{"compound": "V2IrC(11-20) surface", "space_group": "P63/mmc", "system": "4.2 Å thick film", "method": "r2SCAN", "surface energy [J/m²]": 3.3}
{"compound": "Cr2Al3(001) surface", "space_group": "P4132", "system": "11.3 Å thick film", "method": "SevenNet-0 (machine-learned potential)", "surface energy [J/m²]": 1.6}
{"compound": "LiMgInO3(010) surface", "space_group": "Imm2", "system": "8.6 Å thick film", "method": "PBEsol", "surface energy [J/m²]": 0.9}
{"compound": "MgSc2Au2(100) surface", "space_group": "P4/mbm", "system": "19.1 Å thick film", "method": "MS-B86bl", "remark": "doubtful: it includes the strain energy of another functional's geometry", "surface energy [J/m²]": 1.5}
{"compound": "CrMoAs2", "space_group": "Pmc21", "system": "(110) surface, 14.5 Å film", "method": "SCAN+rVV10", "remark": "doubtful: it includes the strain energy of another functional's geometry", "surface energy [J/m²]": 1.0}
{"compound": "Nb8Ir(100) surface", "space_group": "I4/mmm", "system": "9.7 Å thick film", "method": "MACE-MPA-0 (machine-learned potential)", "surface energy [J/m²]": 2.4}
{"compound": "BaIrAs2(100) surface", "space_group": "Cmcm", "system": "11.5 Å thick film", "method": "r²SCAN+D3(BJ)-ATM+SOC", "remark": "doubtful: it includes the strain energy of another functional's geometry", "surface energy [J/m²]": 1.0}
{"compound": "Ta5Mo(100) surface", "space_group": "C2/m", "system": "14.7 Å thick film", "method": "EAM (force field)", "surface energy [J/m²]": 2.5}
{"compound": "PdNiIn2Bi(11-20) surface", "space_group": "P3m1", "system": "6.7 Å thick film", "method": "HSE03", "remark": "doubtful: it includes the strain energy of another functional's geometry", "surface energy [J/m²]": 0.7}
{"compound": "InCu3Au4Sn4(100) surface", "space_group": "C2/m", "system": "6.6 Å thick film", "method": "r2SCAN", "surface energy [J/m²]": 0.7}
{"compound": "SrRhAs(11-20) surface", "space_group": "P63/mmc", "system": "8.3 Å thick film", "method": "PET-OMat-S (machine-learned potential)", "surface energy [J/m²]": 0.8}
{"compound": "CaYPt4Sn2(11-20) surface", "space_group": "P-6m2", "system": "9.0 Å thick film", "method": "PBEsol", "surface energy [J/m²]": 1.2}
{"compound": "K2YO6I(110) surface", "space_group": "Fm-3m", "system": "8.7 Å thick film", "method": "HSE06", "surface energy [J/m²]": 1.2}
{"compound": "HfTa5Mo4(110) surface", "space_group": "P4/mmm", "system": "4.5 Å thick film", "method": "r²SCAN+rVV10", "surface energy [J/m²]": 2.9}
{"compound": "PdAuAl4(101) surface", "space_group": "P4/mmm", "system": "6.9 Å thick film", "method": "HSE06", "remark": "doubtful: it includes the strain energy of another functional's geometry", "surface energy [J/m²]": 1.2}
{"compound": "Hg5S2Se2Te(100) surface", "space_group": "I-4m2", "system": "4.3 Å thick film", "method": "PET-MAD-S 1.6 (machine-learned potential)", "surface energy [J/m²]": 0.2}
{"compound": "GaAl4AsSb4(11-20) surface", "space_group": "R3m", "system": "6.4 Å thick film", "method": "PET-OMat-S (machine-learned potential)", "surface energy [J/m²]": 0.5}
{"compound": "In2Ga2PSb3(11-20) surface", "space_group": "R-3m", "system": "7.9 Å thick film", "method": "r2SCAN", "surface energy [J/m²]": 0.4}
{"compound": "Mg3La3IrPd2(10-10) surface", "space_group": "P-62m", "system": "13.0 Å thick film", "method": "PBEsol", "surface energy [J/m²]": 1.0}
{"compound": "Zr5Ru4Ni", "space_group": "P4/mmm", "system": "(110) surface, 6.8 Å film", "method": "LDA", "remark": "doubtful: it includes the strain energy of another functional's geometry", "surface energy [J/m²]": 2.4}
{"compound": "TaMo6(0001) surface", "space_group": "R-3m", "system": "6.4 Å thick film", "method": "r2SCAN", "surface energy [J/m²]": 3.4}
{"compound": "Ta4W(100) surface", "space_group": "I4/m", "system": "3.6 Å thick film", "method": "r²SCAN+SOC", "surface energy [J/m²]": 3.1}
{"compound": "CoNi4Al5", "space_group": "C2/m", "system": "(100) surface, 11.7 Å film", "method": "MEAM (force field)", "surface energy [J/m²]": 2.0}
{"compound": "Ba2SrMg(110) surface", "space_group": "P4mm", "system": "9.0 Å thick film", "method": "MACE-MPA-0 (machine-learned potential)", "surface energy [J/m²]": 0.3}